First-principles data

PBE run on SnSiGe2 (P-4m2, No. 115), Si_Ge^{×} defect, periodic cell with 32 atoms finished: mean outward shift of the defect site's first shell of neighbours = -0.043 Å, largest shift of a host atom = 0.046 Å